With DFT-HSE06, we obtain for near-interfacial V_N in an amorphous Al₂O₃/Si₃N₄ bilayer, both layers amorphous (1.8 Å into the amorphous Si3N4 from interface 2, at a site bonded to 3 Si) (remark: one site in one model; this method missed its lab check) an effective correlation energy U (charge +2) of -0.82 eV, an effective correlation energy U (charge +1) of 2.35 eV and an effective correlation energy U (charge 0) of 0.08 eV.

With optB86b-vdW on r2SCAN geometries, we obtain for cadmium diffusion via vacancies in PtAl₂ (platinum dialuminide) (Fm3̄m, No. 225) (on Al's site, paired with a vacancy of Al) (remark: not checked against measurements; activation energies built on it missed their lab check) a migration barrier (in all three dimensions) of 0.90 eV and a top of the highest hop in which the guest moves (above the lowest guest-vacancy pair) of 0.48 eV.

Calculations on an O atom (bonded to 3 In and 1 Zn; 2.91 Å from the defect) at an O vacancy (charge +2; the missing O was bonded to 3 In; nearest metals In at 2.3 Å, In at 2.5 Å, In at 3.0 Å, In at 3.6 Å and In at 3.7 Å) in amorphous In-Zn oxide (In:Zn = 5:1) with HSE06 on r2SCAN geometries (remark: such values missed their lab check; a learned potential made the glass; includes a lasting rearrangement of the glass; the sign means little, as η is near 1) yield a quadrupole coupling C_Q of ¹⁷O of -2.26 MHz.

With harmonic transition-state theory on RPBE//rev-vdW-DF2, we obtain for the reaction SiH3N(CH3)2* → N(CH3)2* + SiH3* on Si-terminated PtSi(011) (axes b < a < c) precovered with 15.8 Si per nm² (1.58 nm² cell) (remark: the surface itself rearranges; the search may have missed a lower arrangement of the layer; DFT didn't follow the whole path; may be too fast, as any rise to the separated fragments isn't counted) a log10 of the forward rate constant in s⁻¹ (200 °C) of 8.9, a log10 of the forward rate constant in s⁻¹ (300 °C) of 9.5, a log10 of the forward rate constant in s⁻¹ (400 °C) of 9.9 and a log10 of the reaction probability per collision from the gas (300 °C) of -10.0.

With harmonic transition-state theory on rev-vdW-DF2, we obtain for the reaction CH3OH* → CH2OH* + H* on Ir(111) precovered with 2.9 PF3 per nm² (1.03 nm² cell) (remark: this method missed its lab check on clean surfaces' barriers) a log10 of the forward rate constant in s⁻¹ (200 °C) of 6.3, a log10 of the forward rate constant in s⁻¹ (300 °C) of 7.5, a log10 of the forward rate constant in s⁻¹ (400 °C) of 8.3 and a log10 of the backward rate constant in s⁻¹ (300 °C, per site at unit coverages) of 5.7.

With RPBE, we obtain for the Ni adatom on Ni/Si-terminated δ-Ni2Si(011) (ideal cut, lowest-energy termination) (remark: the same calculation in r2SCAN missed its lab check on pure metals' adatoms; a lower path may exist; may depend on the cell's size; may not be converged with the cell's size; this ideal face wouldn't be stable in equilibrium) a migration barrier (along [100]) of 1.17 eV.

Calculations on the gas-phase dissociative electron attachment e⁻ + SnCl4(PH3) → SnCl3(PH3) + Cl⁻ with CCSD(T)//ωB97X-D3(BJ) (remark: not checked against measurements) yield a thermochemical threshold energy at 0 K of -0.03 eV.

Calculations on the band of the Si-O stretch of O bonded to two Hf and Si (one mode per cell) at the reacting site after the step SiCl4 → SiCl3* + Cl* on (1̄11)-oriented monoclinic HfO₂ with a bare surface (1.3 nm² cell) with rev-vdW-DF2 (remark: such values missed their lab check in r2SCAN+rVV10; the product may have lower forms) yield a harmonic wavenumber of 933 cm-1.

Calculations on Ni(CH2CHCH2)Cp adsorbed on Al/Ni-terminated NiAl(110) precovered with 3.0 (Cp) per nm² (1.64 nm² cell) with optB88-vdW//rev-vdW-DF2 (remark: the same calculation in rev-vdW-DF2 missed its lab check on clean surfaces) yield a formation energy (against Ni(CH2CHCH2)Cp(g)) of -0.72 eV.

With harmonic transition-state theory on optB88-vdW//rev-vdW-DF2, we obtain for the reaction N2H4* → 2 NH2* on Ru(0001) precovered with 2.0 tmm per nm² (1.02 nm² cell, tmm: trimethylenemethane) (remark: the same calculation in rev-vdW-DF2 missed its lab check on clean surfaces' barriers) a log10 of the forward rate constant in s⁻¹ (200 °C) of 11.2, a log10 of the forward rate constant in s⁻¹ (300 °C) of 11.5, a log10 of the forward rate constant in s⁻¹ (400 °C) of 11.8 and a log10 of the backward rate constant in s⁻¹ (300 °C, per site at unit coverages) of -5.8.

Calculations on Hf on Si's site in TaSi2 (P6222) (rich limits set by the pure elements or spontaneous vacancies, ignoring other compounds) with RPBE on r2SCAN geometries (remark: not checked against measurements) yield a solution energy (Ta-rich, Hf from bulk Hf) of 1.07 eV and a solution energy (Si-rich, Hf from bulk Hf) of 1.74 eV.

With harmonic transition-state theory on optB88-vdW//rev-vdW-DF2, we obtain for Co(CO)₃* → Co(CO)₂* + CO* on Al/Co-terminated CoAl(110) (remark: the same calculation in rev-vdW-DF2 missed its lab check on barriers; a ligand is bound by another atom than usual; an earlier saddle may be higher) a log10 of the backward rate constant in s⁻¹ (300 °C, per site at unit coverages) of 5.1.